Simulation summary

Calculations on antisite indium on the cadmium sublattice (In_Cd) in CdIn₂GeAs₄ (space group I4̄2m) with HSE06 hybrid DFT yield a (+/0) CTL above the VBM of 0.47 eV and a (+/0) CTL below the CBM of 0.00 eV.

With HSE06 hybrid DFT, we obtain for an oxygen monovacancy (V_O) in Ca₃In₂Si₃O₁₂ (space group Ia3̄d) (remark: further charges may be stable) a (2+/0) CTL above the VBM of 3.37 eV and a (2+/0) CTL below the CBM of 2.29 eV.

With PBE0, we obtain for S on O's site next to a vacancy of Hf in monoclinic HfO2 (space group P21/c) (remark: the host may rearrange around S_O–v_Hf(+4); S_O–v_Hf(0) can rearrange into a lower defect; S_O–v_Hf can rearrange into a lower defect) a (4+/0) CTL above the VBM of 2.51 eV.

With r²SCAN with HSE06 band edges, we obtain for a lanthanum-on-strontium substitution (La_Sr) in SrCaZnP₂ (space group Cmc2₁) a (+/0) CTL above the VBM of 0.97 eV and a (+/0) CTL below the CBM of 0.03 eV.

Calculations on a strontium–vacancy defect pair (Sr_Hf–V_O) in ordered Hf₀.₅Zr₀.₅O₂ (space group Pc) (ordered alloy phase) with PBE0 yield a (0/-) CTL above the VBM of 4.61 eV, a (-/2-) CTL above the VBM of 5.18 eV and a (2-/4-) CTL above the VBM of 5.77 eV.

Calculations on a fluorine-on-selenium substitution (F_Se) in 2H-MoSe₂ with DD-RSH-CAM yield a (+/0) CTL above the VBM of 0.53 eV and a (+/0) CTL below the CBM of 0.86 eV.

With HSE06 hybrid DFT, we obtain for La on Sr's site in Sr2GaNbO6 (space group I4/m) (remark: further charges may be stable) a (+/0) CTL above the VBM of 4.35 eV and a (+/0) CTL below the CBM of 0.60 eV.

Calculations on a nitrogen-on-sulfur substitution (N_S) in Cu₂CdGeTeS₃ (space group Cm) (2a position with (x, y, z) = (0.88, 0, 0.73)) with r²SCAN with HSE06 band edges yield a (0/-) CTL above the VBM of 0.89 eV and a (0/-) CTL below the CBM of 0.31 eV.

Calculations on antisite beryllium on the silicon sublattice (Be_Si) in BeSiAsP (space group Cc) with r²SCAN with HSE06 band edges (remark: further charges may be stable) yield a (0/-) CTL above the VBM of 0.25 eV, a (0/-) CTL below the CBM of 1.46 eV, a (-/2-) CTL above the VBM of 0.59 eV and a (-/2-) CTL below the CBM of 1.12 eV.

Calculations on O vacancy in Ca3ZrSi2O9 (space group P21/c) (site 4e at 0.34 0.61 0.02) with DD-RSH-CAM yield a (2+/+) CTL above the VBM of 5.24 eV, a (2+/+) CTL below the CBM of 3.11 eV, a (+/0) CTL above the VBM of 6.03 eV, a (+/0) CTL below the CBM of 2.32 eV, a (0/-) CTL above the VBM of 7.05 eV and a (0/-) CTL below the CBM of 1.30 eV.

With DD-RSH-CAM, we obtain for a zirconium interstitial (Zrᵢ) in MgZrN₂ (space group I4₁/amd) (remark: further charges may be stable) a (4+/3+) CTL above the VBM of 1.72 eV, a (4+/3+) CTL below the CBM of 0.03 eV, a (3+/2+) CTL above the VBM of 1.74 eV, a (3+/2+) CTL below the CBM of 0.01 eV, a (2+/+) CTL above the VBM of 1.75 eV and a (2+/+) CTL below the CBM of 0.00 eV.

Calculations on Zr on Tb's site in Tb3CuSiSe7 (space group P63) with DD-RSH-CAM (remark: 4f levels left out) yield a (+/0) CTL above the VBM of 1.68 eV, a (+/0) CTL below the CBM of 0.87 eV, a (0/-) CTL above the VBM of 2.51 eV and a (0/-) CTL below the CBM of 0.04 eV.

With HSE06 hybrid DFT, we obtain for a tin monovacancy (V_Sn) in spinel Sn₃N₄ (space group Fd3̄m) (Wyckoff 16d, x = 0.5, y = 0.5, z = 0.5) a (4+/3+) CTL above the VBM of 0.54 eV, a (4+/3+) CTL below the CBM of 1.09 eV, a (3+/2+) CTL above the VBM of 0.59 eV, a (3+/2+) CTL below the CBM of 1.05 eV, a (2+/+) CTL above the VBM of 1.55 eV and a (2+/+) CTL below the CBM of 0.09 eV.

Calculations on antisite selenium on the zinc sublattice (Se_Zn) in ordered ZnSe₀.₅S₀.₅ (space group R3m) (3a position with (x, y, z) = (0, 0, 0)) with HSE06 hybrid DFT (remark: further charges may be stable) yield a (2+/+) CTL above the VBM of 0.29 eV, a (2+/+) CTL below the CBM of 2.32 eV, a (+/0) CTL above the VBM of 0.63 eV, a (+/0) CTL below the CBM of 1.99 eV, a (0/2-) CTL above the VBM of 1.88 eV and a (0/2-) CTL below the CBM of 0.74 eV.

Calculations on an iodine-on-tellurium substitution (I_Te) in InGeTe₃ (space group P3̄1m) with r²SCAN+rVV10 with HSE06 band edges yield a (+/0) CTL above the VBM of 1.04 eV and a (+/0) CTL below the CBM of 0.01 eV.

Calculations on an antimony monovacancy (V_Sb) in K₂ZnSb(SH)S₃ (space group P1̄) with r²SCAN with HSE06 band edges (remark: further charges may be stable) yield a (2+/+) CTL above the VBM of 0.04 eV, a (2+/+) CTL below the CBM of 3.65 eV, a (+/-) CTL above the VBM of 2.05 eV, a (+/-) CTL below the CBM of 1.64 eV, a (-/3-) CTL above the VBM of 2.10 eV and a (-/3-) CTL below the CBM of 1.59 eV.

With r²SCAN with HSE06 band edges, we obtain for Cu vacancy in AgCuHgGeS4 (space group I-4) a (0/-) CTL above the VBM of 0.04 eV and a (0/-) CTL below the CBM of 0.99 eV.

Calculations on interstitial H in Ba2MgAs2 (space group Cmc21) with HSE06 hybrid DFT yield a (+/-) CTL above the VBM of 0.76 eV and a (+/-) CTL below the CBM of 0.70 eV.

With HSE06 hybrid DFT, we obtain for a strontium interstitial (Srᵢ) in Sr₂TeF₂ (space group I4/mmm) (remark: further charges may be stable) a (2+/+) CTL above the VBM of 1.97 eV, a (2+/+) CTL below the CBM of 1.15 eV, a (+/0) CTL above the VBM of 3.07 eV and a (+/0) CTL below the CBM of 0.06 eV.

With DD-RSH-CAM, we obtain for hydrogen in an interstitial position (Hᵢ) in wurtzite-derived ZnSiN₂ a (+/-) CTL above the VBM of 4.05 eV and a (+/-) CTL below the CBM of 1.44 eV.

Calculations on Te on Hg's site in HgCd3Te4 (space group P-43m) with r²SCAN+rVV10 with HSE06 band edges yield a (2+/+) CTL above the VBM of 0.14 eV, a (2+/+) CTL below the CBM of 0.98 eV, a (+/0) CTL above the VBM of 0.36 eV and a (+/0) CTL below the CBM of 0.76 eV.

With HSE06 hybrid DFT, we obtain for a fluorine monovacancy (V_F) in MgGaF₅ (space group C222₁) (Wyckoff position 8c at (0.2, 0.1, 1.0)) (remark: further charges may be stable) a (+/0) CTL above the VBM of 6.39 eV, a (+/0) CTL below the CBM of 1.94 eV, a (0/-) CTL above the VBM of 6.44 eV and a (0/-) CTL below the CBM of 1.89 eV.

With HSE06 hybrid DFT, we obtain for a fluorine-on-oxygen substitution (F_O) in cubic BaSnO₃ (remark: further charges may be stable) a (+/0) CTL above the VBM of 2.51 eV and a (+/0) CTL below the CBM of 0.00 eV.

With r²SCAN with HSE06 band edges, we obtain for a zinc monovacancy (V_Zn) in cubic Zn₂Ti₃O₈ (remark: further charges may be stable) a (2+/2-) CTL above the VBM of 1.42 eV and a (2+/2-) CTL below the CBM of 2.99 eV.